First-principles data

According to r2SCAN, CuSO4 (copper sulfate) in P-42c, no. 112 has a magnetization M of 0.00 Bohr magnetons per atom.
At the r2SCAN+rVV10 level, Ba4PtSBr2 in P2/m, no. 10 shows a magnetization M of 0.20 Bohr magnetons per atom.
According to r2SCAN+U, AgMnO3 in Im-3 has a magnetization M of 0.70 Bohr magnetons per atom.
According to r2SCAN, Sc3TaMn8 in P1, no. 1 has a magnetization M of 0.01 Bohr magnetons per atom.